Calculated properties

Crystal & Functional & Number of 3d electrons per copper atom in filled states & Centroid of the occupied Cu 3d PDOS (EF = 0) [eV] & Number of 5s electrons per tin atom in filled states & Centroid of the occupied Sn 5s PDOS (EF = 0) [eV] & Number of 5p electrons per tin atom in filled states & Centroid of the occupied Sn 5p PDOS (EF = 0) [eV] \\
\hline
monoclinic Cu6Sn5 & r2SCAN meta-GGA & 9.7 & -3.64 & 1.6 & -7.42 & 2.9 & -3.56 \\